r2SCAN predicts that hexagonal Nb9PdAs7 in P-6, #174 has a mean Nb Bader volume of 15.2 Å³, a mean Pd Bader volume of 16.8 Å³ and a mean As Bader volume of 19.2 Å³.
r2SCAN predicts that cubic BaMg3Au in Pm-3m, #221 has a density of electronic states at ε_F of 0.27 per eV per atom.